Relaxed structures from a DFT study of Li on Zr's site in HfZrO4 (P21)

They can include metastable forms and reference structures, such as a clean host or a free molecule. Learned potentials proposed many of the starting structures, and made any amorphous part.

A periodic cell (Hf16LiO64Zr15, charge -3), relaxed in r2SCAN with forces of up to 0.27 eV/Å left:
96
Lattice="-0.0046 0 10.5321 10.0993 0 5.2652 -0.0023 10.1551 5.266" pbc="T T T"
O 2.169 0.487 1.924
Li 1.199 2.482 2.71
Zr 3.85 0.016 2.801
O 2.947 3.275 3.389
O 5.251 1.284 3.876
O 0.206 6.394 3.853
O 0.179 1.279 3.951
O 0.097 3.902 4.146
O 2.885 0.715 4.596
O 7.885 0.743 4.556
O 2.858 5.813 4.578
Hf 3.858 2.557 5.052
Hf 6.227 0.016 5.45
Hf 1.151 0.067 5.416
Hf 1.166 5.08 5.419
O 2.17 8.267 5.919
O 2.185 3.267 5.969
O 7.231 3.253 5.961
O 9.836 1.224 6.454
O 4.848 1.276 6.482
O 4.862 6.355 6.457
O 4.866 3.825 6.665
O 2.14 0.708 7.203
O 7.202 0.704 7.203
O 2.15 5.765 7.203
O 7.218 5.775 7.2
Zr 6.229 2.548 7.729
Zr 1.204 7.634 7.726
Zr 6.247 7.621 7.736
Zr 1.194 2.573 7.756
Zr 8.982 5.049 8.047
Zr 3.862 0.034 8.072
Zr 8.988 0.084 8.067
Zr 3.864 5.092 8.071
O 2.941 3.228 8.572
O 7.924 3.24 8.605
O 2.929 8.285 8.591
O 7.954 8.341 8.596
O 5.242 1.27 9.135
O 5.239 6.349 9.108
O 0.17 6.373 9.12
O 0.192 1.31 9.165
O 0.252 3.834 9.314
O 0.217 8.901 9.321
O 5.261 8.885 9.349
O 5.248 3.824 9.352
O 7.882 0.743 9.833
O 2.843 0.77 9.842
O 2.843 5.856 9.812
O 7.897 5.857 9.829
Hf 8.967 2.553 10.346
Hf 3.864 2.565 10.4
Hf 3.872 7.616 10.367
Hf 8.934 7.63 10.354
Hf 6.221 0.009 10.704
Hf 6.251 5.083 10.704
Hf 1.166 0.039 10.77
Hf 1.19 5.055 10.765
O 7.287 3.29 11.248
O 2.326 3.45 11.192
O 2.199 8.39 11.216
O 7.253 8.359 11.227
O 4.861 1.283 11.742
O 4.893 6.358 11.689
O 9.906 6.351 11.719
O 9.888 1.313 11.789
O 9.914 8.869 11.943
O 4.944 3.818 11.962
O 9.937 3.826 11.971
O 4.87 8.894 11.956
O 7.206 0.701 12.457
O 7.232 5.795 12.465
O 2.176 5.887 12.458
Zr 6.267 2.556 13.026
Zr 6.236 7.621 13.008
Zr 1.17 7.687 12.985
Zr 3.791 4.989 13.328
Zr 8.941 5.093 13.336
Zr 8.925 0.054 13.363
O 7.981 3.253 13.894
O 7.946 8.339 13.87
O 2.894 8.355 13.871
O 5.216 6.339 14.374
O 5.305 3.812 14.607
O 0.187 8.931 14.598
O 5.246 8.893 14.602
O 7.901 5.83 15.107
Hf 3.871 7.604 15.608
Hf 8.936 7.639 15.612
Hf 8.99 2.577 15.695
Hf 6.23 5.077 15.974
O 7.244 8.347 16.489
O 9.915 6.42 17.014
O 9.827 3.891 17.1
O 4.864 8.883 17.201
O 9.902 8.945 17.179

A periodic cell (Hf16LiO64Zr15, charge +2, atomic moments summing to 0.9 μB), relaxed in r2SCAN with forces of up to 0.20 eV/Å left:
96
Lattice="-0.0046 0 10.5321 10.0993 0 5.2652 -0.0023 10.1551 5.266" pbc="T T T"
Li 0.607 2.584 2.601
O 0.147 1.274 3.931
O 0.205 6.411 3.872
O 5.314 1.265 3.964
O 0.129 3.901 4.133
O 2.827 0.809 4.383
O 7.964 0.701 4.592
Hf 3.923 2.411 5.271
Hf 1.141 0.089 5.4
Hf 1.16 5.12 5.426
O 7.174 3.206 5.938
O 2.232 3.32 5.884
O 2.282 8.588 6.039
O 4.887 6.28 6.447
O 4.888 1.21 6.539
O 9.964 1.307 6.47
O 4.859 3.755 6.734
O 2.224 9.758 6.95
O 2.236 0.817 7.101
O 7.243 0.705 7.212
O 7.209 5.716 7.167
O 2.195 5.873 7.165
Zr 1.185 2.594 7.722
Zr 6.277 2.534 7.772
Zr 6.286 7.525 7.754
Zr 1.159 7.67 7.785
Zr 8.991 0.066 8.067
Zr 3.845 5.096 8.095
Zr 8.981 5.076 8.078
Zr 4.033 10.037 8.184
O 7.97 3.243 8.595
O 7.947 8.328 8.592
O 2.855 3.292 8.727
O 2.969 8.177 8.66
O 0.134 1.341 9.073
O 5.225 6.317 9.15
O 5.195 1.247 9.178
O 0.183 6.381 9.152
O 0.226 3.829 9.339
O 5.291 3.778 9.336
O 0.242 8.905 9.312
O 5.276 8.867 9.373
O 2.757 0.829 9.836
O 7.86 0.752 9.842
O 7.888 5.849 9.816
O 2.837 5.767 9.882
Hf 3.977 2.48 10.312
Hf 8.949 2.556 10.356
Hf 3.854 7.578 10.411
Hf 8.932 7.626 10.354
Hf 0.996 0.104 10.559
Hf 6.257 5.067 10.697
Hf 1.056 5.178 10.712
Hf 6.306 10.143 10.746
O 7.246 8.329 11.232
O 7.244 3.278 11.261
O 2.239 8.452 11.266
O 2.222 3.24 11.544
O 4.763 1.224 11.812
O 9.901 1.319 11.76
O 4.873 6.332 11.76
O 9.917 6.389 11.753
O 4.838 3.8 11.923
O 9.894 8.898 11.867
O 9.941 3.845 11.976
O 4.883 8.866 11.987
O 2.15 5.88 12.408
O 7.148 0.736 12.482
O 7.218 5.788 12.451
O 2.522 3.238 12.874
Zr 6.202 2.561 13.019
Zr 6.294 7.637 13.003
Zr 1.165 7.694 12.976
Zr 8.872 0.034 13.293
Zr 8.906 5.102 13.342
Zr 3.867 5.196 13.253
Zr 3.833 10.115 13.348
O 7.858 3.318 13.938
O 7.982 8.349 13.871
O 2.865 8.347 13.973
O 5.261 6.342 14.398
O 0.176 8.932 14.541
O 4.901 3.771 14.581
O 5.273 8.875 14.617
O 2.833 5.856 15.047
O 7.888 5.843 15.117
Hf 4.015 7.559 15.61
Hf 8.908 7.668 15.621
Hf 8.946 2.585 15.67
Hf 6.232 5.006 15.973
Hf 6.239 10.137 16.003
O 7.262 8.376 16.518
O 9.893 6.45 17.022
O 9.822 3.92 17.086
O 4.897 8.798 17.221
O 9.92 8.964 17.154

A periodic cell (Hf16LiO64Zr15, charge +1), relaxed in r2SCAN with forces of up to 0.25 eV/Å left:
96
Lattice="-0.0046 0 10.5321 10.0993 0 5.2652 -0.0023 10.1551 5.266" pbc="T T T"
Li 0.736 2.634 2.61
O 0.153 1.275 3.926
O 0.209 6.417 3.867
O 5.312 1.25 3.963
O 0.087 3.917 4.156
O 2.825 0.801 4.382
O 7.956 0.696 4.591
Hf 3.919 2.415 5.25
Hf 1.14 0.096 5.4
Hf 1.158 5.114 5.415
O 7.163 3.193 5.94
O 2.224 3.305 5.87
O 2.27 8.57 6.033
O 4.88 6.272 6.443
O 4.875 1.208 6.532
O 9.971 1.301 6.467
O 4.848 3.748 6.736
O 2.219 9.752 6.953
O 2.23 0.817 7.112
O 7.24 0.701 7.21
O 7.201 5.714 7.169
O 2.193 5.87 7.151
Zr 1.186 2.595 7.733
Zr 6.283 7.52 7.747
Zr 6.258 2.527 7.784
Zr 1.159 7.661 7.791
Zr 8.991 0.071 8.068
Zr 3.839 5.099 8.098
Zr 8.974 5.072 8.078
Zr 4.028 10.031 8.181
O 7.941 3.243 8.6
O 7.942 8.329 8.589
O 2.856 3.291 8.715
O 2.968 8.179 8.66
O 0.13 1.339 9.079
O 5.227 6.314 9.144
O 5.195 1.234 9.178
O 0.179 6.374 9.15
O 0.221 3.827 9.346
O 0.236 8.905 9.313
O 5.273 3.777 9.352
O 5.263 8.86 9.378
O 7.86 0.74 9.841
O 7.889 5.857 9.814
O 2.754 0.837 9.855
O 2.824 5.784 9.853
Hf 3.945 2.52 10.368
Hf 8.952 2.554 10.351
Hf 3.838 7.564 10.42
Hf 8.926 7.622 10.354
Hf 0.997 0.105 10.565
Hf 1.081 5.135 10.749
Hf 6.262 5.057 10.702
Hf 6.297 10.134 10.753
O 7.239 8.323 11.23
O 7.276 3.268 11.268
O 2.233 8.483 11.258
O 2.358 3.429 11.441
O 4.872 6.309 11.746
O 9.919 6.386 11.748
O 4.769 1.222 11.811
O 9.897 1.32 11.765
O 4.927 3.797 11.935
O 9.893 8.896 11.872
O 9.952 3.844 11.989
O 4.875 8.856 11.996
O 2.177 5.973 12.379
O 7.149 0.723 12.476
O 7.229 5.787 12.451
O 2.538 3.342 12.932
Zr 6.217 2.553 13.03
Zr 6.284 7.617 13.007
Zr 1.16 7.703 12.966
Zr 3.815 5.113 13.212
Zr 8.869 0.038 13.296
Zr 8.914 5.098 13.345
Zr 3.834 10.128 13.364
O 7.866 3.314 13.948
O 7.978 8.341 13.866
O 2.848 8.37 13.987
O 5.248 6.317 14.386
O 0.163 8.939 14.546
O 4.941 3.761 14.598
O 5.267 8.857 14.615
O 2.829 5.838 15.03
O 7.881 5.835 15.116
Hf 4.004 7.531 15.588
Hf 8.907 7.656 15.617
Hf 8.948 2.587 15.689
Hf 6.219 4.992 15.961
Hf 6.225 10.137 15.991
O 7.255 8.364 16.512
O 9.895 6.442 17.022
O 9.8 3.914 17.099
O 4.89 8.794 17.218
O 9.909 8.964 17.151

A periodic cell (Hf32LiO128Zr31, charge -3), relaxed in r2SCAN:
192
Lattice="10.1016 -10.1551 -0.0009 -10.1016 -10.1551 0.0009 -10.097 0 -10.5312" pbc="T T T"
Hf -13.979 -10.143 -10.352
Hf -8.92 -10.13 -10.357
Hf -8.914 -5.062 -10.35
Hf -8.915 -15.275 -10.308
Hf -13.951 -15.241 -10.346
Hf -3.856 -10.15 -10.346
Hf -19.034 -10.12 -10.305
Hf -13.975 -5.064 -10.35
O -7.804 -16.905 -9.861
O -2.888 -6.916 -9.853
O -7.921 -1.878 -9.867
O -12.938 -11.95 -9.83
O -2.851 -11.96 -9.838
O -7.881 -11.904 -9.833
O -12.925 -6.863 -9.815
O -7.892 -6.874 -9.828
O -5.221 -13.95 -9.362
O -0.253 -8.927 -9.359
O -10.405 -16.41 -9.263
O -10.271 -13.899 -9.317
O -15.341 -8.873 -9.323
O -10.29 -8.857 -9.317
O -5.253 -8.885 -9.331
O -10.289 -3.803 -9.327
O -5.232 -3.809 -9.331
O -5.175 -16.488 -9.108
O -15.321 -11.428 -9.126
O -10.277 -11.381 -9.129
O -5.224 -11.42 -9.108
O -0.185 -11.435 -9.121
O -10.266 -6.33 -9.113
O -5.235 -6.343 -9.12
O -7.93 -19.8 -8.611
O -12.978 -14.539 -8.601
O -2.875 -14.517 -8.601
O -7.922 -14.441 -8.615
O -2.897 -9.457 -8.595
O -12.985 -9.44 -8.606
O -7.941 -9.431 -8.6
O -7.942 -4.388 -8.591
Zr -13.946 -12.697 -8.057
Zr -8.921 -12.655 -8.067
Zr -3.862 -12.691 -8.051
Zr -8.907 -7.591 -8.055
Zr -3.851 -7.619 -8.067
Zr -8.902 -2.51 -8.072
Li -8.727 -17.976 -7.993
Zr -13.964 -7.599 -8.042
Zr -11.21 -15.276 -7.746
Zr -6.312 -15.314 -7.72
Zr -16.352 -10.148 -7.728
Zr -11.28 -10.123 -7.723
Zr -6.229 -10.141 -7.729
Zr -1.103 -10.062 -7.728
Zr -11.274 -5.055 -7.731
Zr -6.221 -5.063 -7.726
O -12.252 -11.956 -7.19
O -7.213 -11.953 -7.174
O -2.149 -11.976 -7.191
O -12.232 -6.905 -7.186
O -7.196 -6.906 -7.186
O -2.172 -6.918 -7.194
O -7.172 -1.883 -7.198
O -7.155 -17.039 -7.135
O -4.886 -13.968 -6.674
O -9.906 -13.915 -6.671
O -14.952 -8.879 -6.657
O -9.911 -8.862 -6.661
O -4.879 -8.878 -6.664
O -9.91 -3.794 -6.671
O -4.867 -3.806 -6.672
O 0.183 -8.877 -6.575
O -14.936 -11.428 -6.45
O -9.91 -11.389 -6.457
O -4.852 -11.416 -6.455
O 0.22 -11.413 -6.478
O -9.892 -6.327 -6.463
O -4.85 -6.337 -6.456
O -4.793 -16.503 -6.446
O 0.066 -6.232 -6.344
O -2.196 -14.479 -5.965
O -12.299 -9.394 -5.959
O -7.253 -9.398 -5.958
O -2.222 -9.404 -5.972
O -7.238 -4.346 -5.955
O -2.219 -4.286 -5.971
O -7.264 -14.469 -5.946
O 2.888 -9.449 -5.934
Hf -6.25 -17.758 -5.473
Hf -1.169 -12.666 -5.455
Hf -11.275 -12.688 -5.442
Hf -6.225 -12.694 -5.444
Hf -11.264 -7.598 -5.427
Hf -6.217 -7.601 -5.428
Hf -1.135 -7.608 -5.447
Hf -6.221 -2.529 -5.432
Hf -8.941 -15.229 -5.091
Hf -3.88 -15.217 -5.097
Hf -13.986 -10.134 -5.094
Hf -8.923 -10.143 -5.084
Hf -3.87 -10.144 -5.097
Hf 1.152 -10.1 -5.117
Hf -8.925 -5.057 -5.095
Hf -3.854 -5.069 -5.099
O -2.828 -17.012 -4.554
O 2.2 -11.957 -4.576
O -7.897 -11.942 -4.56
O -2.847 -11.947 -4.566
O -7.899 -6.864 -4.572
O -2.838 -6.859 -4.553
O -2.84 -1.78 -4.557
O 2.197 -6.867 -4.537
O -5.241 -13.943 -4.064
O -0.192 -13.94 -4.077
O -10.288 -8.866 -4.061
O -5.243 -8.868 -4.064
O -5.234 -3.795 -4.068
O -0.197 -3.79 -4.059
O -0.211 -8.858 -4.013
O 4.869 -8.87 -4.05
O -5.219 -16.482 -3.854
O -0.175 -16.482 -3.874
O -10.277 -11.406 -3.852
O -5.229 -11.41 -3.851
O -0.183 -11.398 -3.873
O 4.874 -11.409 -3.856
O -5.226 -6.332 -3.859
O -0.163 -6.332 -3.792
O -2.881 -19.588 -3.346
O -7.94 -14.505 -3.316
O -2.886 -14.509 -3.34
O 2.16 -14.514 -3.35
O -7.938 -9.446 -3.337
O -2.895 -9.444 -3.336
O 2.154 -9.434 -3.339
O -2.886 -4.36 -3.333
Zr -3.852 -17.749 -2.789
Zr -8.914 -12.666 -2.788
Zr -3.862 -12.673 -2.794
Zr 1.187 -12.668 -2.806
Zr -8.911 -7.59 -2.79
Zr -3.866 -7.593 -2.795
Zr 1.191 -7.595 -2.777
Zr -3.861 -2.516 -2.796
Zr -6.227 -15.214 -2.47
Zr -1.173 -15.215 -2.463
Zr -1.179 -10.128 -2.461
Zr 3.87 -10.125 -2.472
Zr -6.236 -5.058 -2.456
Zr -1.178 -5.056 -2.454
Zr -11.279 -10.126 -2.443
Zr -6.229 -10.129 -2.45
O -7.176 -6.916 -1.958
O -2.145 -17.042 -1.911
O -7.194 -11.98 -1.923
O -2.154 -11.971 -1.923
O 2.895 -11.964 -1.932
O -2.159 -6.901 -1.907
O 2.903 -6.894 -1.91
O -2.149 -1.831 -1.92
O -4.864 -13.952 -1.405
O 0.165 -13.939 -1.417
O -9.919 -8.859 -1.399
O -4.849 -8.883 -1.403
O 0.185 -8.87 -1.38
O 5.232 -8.867 -1.399
O -4.86 -3.794 -1.415
O 0.192 -3.793 -1.394
O -4.851 -16.485 -1.196
O 0.245 -16.486 -1.25
O -9.904 -11.405 -1.191
O -4.85 -11.412 -1.19
O 0.203 -11.402 -1.199
O 5.245 -11.408 -1.194
O -4.854 -6.328 -1.186
O 0.197 -6.331 -1.169
O -2.201 -14.477 -0.697
O 2.838 -14.449 -0.73
O -7.257 -9.39 -0.698
O -2.197 -9.405 -0.688
O 2.847 -9.389 -0.703
O 7.884 -9.423 -0.715
O -2.192 -4.328 -0.688
O 2.867 -4.349 -0.687
Hf -6.219 -12.695 -0.164
Hf -1.157 -12.687 -0.168
Hf 3.875 -12.693 -0.166
Hf -1.173 -7.6 -0.155
Hf 3.892 -7.602 -0.164
Hf -1.164 -2.519 -0.156
Hf -1.119 -17.742 -0.123
Hf -6.248 -7.593 -0.141

A periodic cell (Hf32LiO128Zr31, charge -1), relaxed in r2SCAN:
192
Lattice="10.1016 -10.1551 -0.0009 -10.1016 -10.1551 0.0009 -10.097 0 -10.5312" pbc="T T T"
Hf -13.96 -10.17 -10.354
Hf -3.852 -10.154 -10.356
Hf -8.926 -10.118 -10.37
Hf -13.935 -5.068 -10.369
Hf -8.911 -5.06 -10.354
Hf -13.951 -15.243 -10.346
Hf -8.997 -15.165 -10.331
Hf -19.025 -10.145 -10.319
O -2.865 -6.905 -9.851
O -7.935 -1.933 -9.898
O -12.945 -11.951 -9.833
O -2.848 -11.968 -9.849
O -7.891 -11.881 -9.848
O -12.918 -6.876 -9.829
O -7.891 -6.881 -9.841
O -7.697 -16.884 -9.615
O -5.233 -13.957 -9.351
O -10.297 -13.881 -9.333
O -15.337 -8.889 -9.312
O -10.291 -8.853 -9.329
O -5.252 -8.888 -9.34
O -0.224 -8.913 -9.349
O -10.29 -3.805 -9.329
O -5.232 -3.817 -9.338
O -10.343 -16.41 -9.249
O -10.289 -11.372 -9.15
O -5.139 -16.481 -9.148
O -15.324 -11.441 -9.134
O -5.222 -11.426 -9.116
O -0.197 -11.438 -9.143
O -5.231 -6.351 -9.119
O -10.273 -6.332 -9.115
O -7.926 -14.36 -8.692
O -7.953 -19.923 -8.602
O -12.978 -14.538 -8.607
O -2.875 -14.512 -8.62
O -2.897 -9.465 -8.604
O -12.989 -9.433 -8.606
O -7.945 -9.433 -8.606
O -7.943 -4.401 -8.591
O -7.499 -16.947 -8.13
Zr -13.953 -12.709 -8.055
Zr -3.833 -12.668 -8.061
Zr -8.929 -12.621 -8.078
Zr -13.97 -7.615 -8.054
Zr -8.907 -7.591 -8.063
Zr -3.855 -7.624 -8.068
Zr -8.895 -2.506 -8.086
Li -9.143 -17.989 -8.038
Zr -6.256 -15.161 -7.864
Zr -11.224 -15.277 -7.746
Zr -16.354 -10.176 -7.732
Zr -11.276 -10.122 -7.733
Zr -6.231 -10.143 -7.74
Zr -1.117 -10.085 -7.736
Zr -6.225 -5.071 -7.726
Zr -11.272 -5.046 -7.732
O -12.258 -11.954 -7.195
O -7.204 -11.969 -7.192
O -2.139 -11.976 -7.194
O -12.306 -6.868 -7.159
O -7.207 -6.907 -7.172
O -2.166 -6.921 -7.204
O -7.162 -1.903 -7.191
O -4.85 -13.976 -6.698
O -9.907 -13.916 -6.693
O -9.919 -8.856 -6.668
O -4.882 -8.886 -6.67
O -9.911 -3.795 -6.671
O -4.866 -3.814 -6.668
O -14.936 -8.878 -6.628
O 0.159 -8.886 -6.591
O -5.108 -16.523 -6.483
O -9.906 -11.384 -6.472
O -4.855 -11.429 -6.463
O 0.224 -11.418 -6.488
O -9.913 -6.332 -6.458
O -4.85 -6.348 -6.452
O -14.941 -11.433 -6.449
O 0.075 -6.244 -6.372
O -7.261 -14.518 -6.053
O -2.209 -14.486 -5.968
O -12.281 -9.407 -5.961
O -7.256 -9.404 -5.962
O -2.229 -9.408 -5.979
O 2.87 -9.373 -5.986
O -2.217 -4.294 -5.977
O -7.239 -4.357 -5.946
Hf -11.267 -12.692 -5.454
Hf -6.226 -12.712 -5.463
Hf -1.165 -12.675 -5.459
Hf -1.138 -7.61 -5.459
Hf -11.267 -7.605 -5.426
Hf -6.216 -7.611 -5.427
Hf -6.217 -2.546 -5.424
Hf -6.161 -17.876 -5.306
Hf -3.9 -15.256 -5.129
Hf -8.937 -15.214 -5.134
Hf -13.94 -10.178 -5.096
Hf -3.873 -10.156 -5.107
Hf -8.922 -10.143 -5.089
Hf 1.147 -10.097 -5.141
Hf -8.924 -5.066 -5.094
Hf -3.857 -5.071 -5.1
O 2.228 -6.871 -4.697
O -2.875 -17.047 -4.59
O -7.895 -11.959 -4.585
O -2.846 -11.956 -4.576
O 2.213 -11.932 -4.576
O -2.833 -6.858 -4.561
O -2.832 -1.799 -4.561
O -7.887 -6.864 -4.529
O -5.244 -13.983 -4.101
O -0.192 -13.942 -4.069
O -10.281 -8.862 -4.059
O -5.241 -8.885 -4.062
O -5.232 -3.808 -4.059
O -0.193 -3.792 -4.075
O -0.198 -8.861 -4.033
O 4.898 -8.91 -4.02
O -0.187 -16.487 -3.865
O -10.269 -11.409 -3.864
O -5.236 -11.437 -3.866
O -0.178 -11.395 -3.891
O -5.2 -16.526 -3.83
O 4.887 -11.424 -3.849
O -5.238 -6.35 -3.847
O -0.128 -6.334 -3.822
O -7.922 -14.519 -3.364
O -2.9 -14.544 -3.373
O 2.197 -9.405 -3.387
O -2.864 -19.597 -3.347
O 2.16 -14.509 -3.345
O -7.932 -9.445 -3.331
O -2.894 -9.449 -3.346
O -2.881 -4.372 -3.335
Zr -3.813 -17.766 -2.75
Zr -8.91 -12.677 -2.806
Zr -3.862 -12.691 -2.819
Zr 1.186 -12.661 -2.828
Zr -8.917 -7.593 -2.782
Zr -3.839 -7.596 -2.824
Zr 1.197 -7.598 -2.803
Zr -3.854 -2.534 -2.789
Zr -6.225 -15.223 -2.476
Zr -1.182 -15.205 -2.47
Zr -6.227 -10.153 -2.461
Zr 3.87 -10.155 -2.452
Zr -1.176 -10.126 -2.478
Zr -1.157 -5.062 -2.474
Zr -11.265 -10.135 -2.444
Zr -6.24 -5.059 -2.447
O 2.914 -6.911 -1.956
O -2.118 -17.04 -1.919
O -7.191 -11.987 -1.937
O -2.156 -11.98 -1.944
O 2.891 -11.977 -1.929
O -2.135 -6.91 -1.927
O -2.149 -1.828 -1.922
O -7.226 -6.889 -1.809
O -4.862 -13.96 -1.422
O 0.177 -13.934 -1.402
O -9.913 -8.857 -1.396
O -4.843 -8.879 -1.393
O 0.198 -8.861 -1.411
O 5.238 -8.885 -1.401
O -4.865 -3.807 -1.402
O 0.204 -3.796 -1.408
O -4.842 -16.498 -1.191
O 0.264 -16.482 -1.217
O -9.895 -11.409 -1.208
O -4.843 -11.417 -1.205
O 0.2 -11.394 -1.221
O 5.239 -11.424 -1.188
O -4.814 -6.343 -1.215
O 0.213 -6.33 -1.183
O -2.201 -14.472 -0.712
O 2.836 -14.47 -0.716
O -7.241 -9.381 -0.686
O -2.184 -9.421 -0.696
O 2.847 -9.394 -0.717
O 7.891 -9.408 -0.717
O 2.875 -4.372 -0.708
O -2.171 -4.337 -0.706
Hf -6.213 -12.711 -0.177
Hf -1.178 -12.658 -0.19
Hf 3.858 -12.687 -0.167
Hf -6.123 -7.636 -0.186
Hf -1.158 -7.599 -0.171
Hf 3.891 -7.607 -0.171
Hf -1.15 -2.523 -0.168
Hf -1.11 -17.745 -0.117

A periodic cell (Hf32LiO128Zr31, charge +1), relaxed in r2SCAN:
192
Lattice="10.1016 -10.1551 -0.0009 -10.1016 -10.1551 0.0009 -10.097 0 -10.5312" pbc="T T T"
Hf -19.189 -10.074 -10.515
Hf -13.934 -15.284 -10.356
Hf -3.857 -10.163 -10.36
Hf -8.928 -10.118 -10.376
Hf -13.951 -5.079 -10.369
Hf -8.915 -5.059 -10.359
Hf -9.002 -15.164 -10.343
Hf -13.94 -10.17 -10.343
O -2.88 -6.926 -9.854
O -12.931 -11.957 -9.842
O -2.869 -11.985 -9.847
O -7.887 -11.873 -9.843
O -12.932 -6.899 -9.825
O -7.88 -6.84 -9.83
O -7.818 -1.589 -9.757
O -7.722 -16.886 -9.642
O -5.2 -3.847 -9.359
O -10.223 -19.028 -9.345
O -5.246 -13.969 -9.347
O -10.301 -13.879 -9.335
O -15.401 -8.933 -9.266
O -10.294 -8.85 -9.338
O -5.251 -8.899 -9.345
O -10.263 -3.783 -9.319
O -5.154 -16.501 -9.154
O -10.365 -16.404 -9.249
O -10.283 -11.369 -9.155
O -0.206 -11.431 -9.192
O -15.284 -11.492 -9.137
O -5.224 -11.435 -9.108
O -5.233 -6.363 -9.112
O -10.275 -6.322 -9.115
O -17.983 -10.566 -8.847
O -7.94 -14.376 -8.691
O -12.968 -14.567 -8.618
O -2.875 -14.521 -8.627
O -2.878 -9.458 -8.619
O -13.005 -9.443 -8.602
O -7.938 -9.415 -8.624
O -7.912 -4.298 -8.629
O -7.538 -16.996 -8.162
Zr -13.897 -12.776 -8.058
Zr -3.844 -12.684 -8.055
Zr -8.931 -12.626 -8.082
Zr -13.978 -7.621 -8.059
Zr -8.912 -7.591 -8.064
Zr -3.868 -7.632 -8.056
Zr -8.942 -2.502 -8.007
Li -9.355 -17.688 -7.94
Zr -6.276 -15.185 -7.867
Zr -11.224 -15.265 -7.738
Zr -6.241 -10.154 -7.744
Zr -11.267 -10.124 -7.736
Zr -1.134 -10.097 -7.748
Zr -11.288 -5.058 -7.73
Zr -6.237 -5.069 -7.733
Zr -16.169 -10.284 -7.639
O -12.244 -11.962 -7.201
O -7.213 -11.969 -7.185
O -2.129 -11.988 -7.203
O -12.33 -6.863 -7.157
O -7.223 -6.89 -7.17
O -2.17 -6.925 -7.207
O -7.116 -1.99 -7.161
O -4.86 -14.005 -6.705
O -9.906 -13.922 -6.687
O -9.921 -8.855 -6.679
O -4.891 -8.9 -6.668
O -9.913 -3.796 -6.666
O -4.867 -3.832 -6.671
O -14.898 -8.916 -6.599
O 0.154 -8.903 -6.62
O -5.139 -16.564 -6.492
O -9.9 -11.386 -6.474
O -4.858 -11.448 -6.456
O 0.226 -11.427 -6.493
O -4.854 -6.361 -6.454
O -9.927 -6.332 -6.459
O -14.917 -11.452 -6.449
O 0.083 -6.269 -6.397
O 2.827 -9.387 -6.167
O -7.271 -14.523 -6.061
O -2.219 -14.485 -5.97
O -12.267 -9.417 -5.96
O -7.265 -9.4 -5.965
O -2.237 -9.423 -5.982
O -2.227 -4.287 -5.985
O -7.245 -4.394 -5.937
Hf -11.26 -12.694 -5.452
Hf -6.234 -12.727 -5.467
Hf -1.183 -12.685 -5.452
Hf -1.154 -7.627 -5.464
Hf -11.271 -7.607 -5.429
Hf -6.221 -7.613 -5.429
Hf -6.234 -2.596 -5.396
Hf -6.188 -17.904 -5.322
Hf -3.915 -15.268 -5.138
Hf -8.943 -15.228 -5.146
Hf -13.911 -10.175 -5.069
Hf -3.893 -10.154 -5.106
Hf -8.921 -10.145 -5.093
Hf 1.139 -10.097 -5.143
Hf -8.935 -5.081 -5.085
Hf -3.858 -5.09 -5.098
O 2.22 -6.881 -4.723
O -2.888 -17.053 -4.592
O -7.882 -11.958 -4.558
O -2.856 -11.956 -4.585
O 2.212 -11.924 -4.579
O -2.839 -6.874 -4.558
O -2.816 -1.787 -4.55
O -7.899 -6.873 -4.524
O -5.249 -13.988 -4.104
O -0.201 -13.946 -4.07
O -10.285 -8.872 -4.077
O -5.259 -8.893 -4.054
O -0.191 -3.802 -4.076
O -0.199 -8.872 -4.042
O 4.883 -8.921 -4.031
O -5.228 -3.835 -4.05
O -0.199 -16.495 -3.864
O -10.262 -11.424 -3.869
O -0.181 -11.394 -3.907
O 4.891 -11.441 -3.857
O -5.229 -16.53 -3.844
O -5.25 -11.442 -3.849
O -5.247 -6.365 -3.849
O -0.129 -6.341 -3.829
O 2.235 -9.374 -3.464
O -2.914 -14.552 -3.384
O -7.923 -14.52 -3.376
O 2.16 -14.505 -3.352
O -2.882 -19.578 -3.343
O -7.943 -9.451 -3.314
O -2.907 -9.459 -3.344
O -2.877 -4.381 -3.338
Zr -3.842 -17.743 -2.758
Zr -8.903 -12.699 -2.818
Zr -3.842 -12.692 -2.848
Zr 1.182 -12.665 -2.83
Zr -8.914 -7.584 -2.798
Zr -3.851 -7.606 -2.819
Zr 1.188 -7.603 -2.809
Zr -3.866 -2.556 -2.788
Zr -6.24 -15.223 -2.486
Zr -1.192 -15.204 -2.473
Zr -11.312 -10.161 -2.497
Zr -6.24 -10.159 -2.456
Zr 3.874 -10.163 -2.457
Zr -1.181 -10.13 -2.487
Zr -1.16 -5.072 -2.474
Zr -6.244 -5.068 -2.441
O -2.143 -11.994 -1.961
O -2.149 -17.029 -1.909
O 2.882 -11.968 -1.932
O -2.142 -6.919 -1.929
O 2.888 -6.876 -1.948
O -2.164 -1.839 -1.923
O -7.229 -11.959 -1.838
O -7.235 -6.88 -1.804
O -9.976 -8.853 -1.451
O -4.863 -13.949 -1.426
O 0.175 -13.939 -1.405
O -4.875 -8.897 -1.367
O 0.193 -8.864 -1.426
O 5.238 -8.882 -1.406
O -4.867 -3.815 -1.393
O 0.196 -3.796 -1.406
O -4.87 -16.491 -1.196
O 0.247 -16.49 -1.221
O -9.918 -11.426 -1.236
O -4.811 -11.424 -1.213
O 0.204 -11.394 -1.23
O 5.229 -11.426 -1.191
O -4.821 -6.353 -1.216
O 0.207 -6.332 -1.184
O -2.205 -14.474 -0.717
O 2.827 -14.462 -0.72
O -2.187 -9.429 -0.698
O 2.829 -9.375 -0.748
O 7.914 -9.439 -0.704
O -7.318 -9.332 -0.654
O -2.175 -4.355 -0.697
O 2.844 -4.267 -0.706
Hf -6.072 -12.731 -0.216
Hf -1.165 -12.658 -0.199
Hf 3.853 -12.691 -0.167
Hf -6.138 -7.637 -0.18
Hf -1.164 -7.598 -0.178
Hf 3.883 -7.613 -0.165
Hf -1.188 -2.545 -0.164
Hf -1.135 -17.731 -0.127
